DFT results

According to r2SCAN+rVV10, the band of the bend of OH bonded to two Hf (mixed with the Hf-O stretch of OH bonded to two Hf; the 5th highest in wavenumber of 5 such; one mode per cell) at the reacting site after the step O-HfCl3* + H2O → O-HfCl2(OH)* + HCl (earlier: HfCl4 binds at O-H and loses Cl as HCl) on hydroxylated m-HfO2(-111) with 2.3 terminal and 2.3 bridging OH groups per nm² (lateral cell size 1.3 nm²) (remark: the product may have lower forms) has a share of the named motion in the band of 65 %. According to r2SCAN+rVV10, the band of the twist of SiH2 bonded to two Si (mixed with the wag of SiH2 bonded to two Si; rock of SiH3 bonded to Si; one mode per cell) at the reacting site after the step Si2H6(g) → Si2H5* + H* (at the two atoms of one dimer (bare Si and bare Si)) on clean Si0.25Ge0.75(001)-2×1 (2.5 nm² cell) (remark: the product may have lower forms) has a share of the named motion in the band of 39 %.